DFT results

cobalt ruthenium gallium carbide (Co2RuGaC) (P4/mmm) | DFT-r2SCAN | first-neighbor distance r(Co–C) 1.87 Å | first-neighbor distance r(Ru–C) 1.99 Å | first-neighbor distance r(Ru–Ga) 2.65 Å